DFT results

Task: estimate the r²SCAN result for Cr segregant at the Σ11 (113)[1-10] STGB in fcc Cu (substitutional at the most open Cu site, one solute per 0.85 nm²) (remark: this method missed its lab check).
Answer: energy of the segregated solute minus that of the solute on a substitutional site in bulk Cu -0.12 eV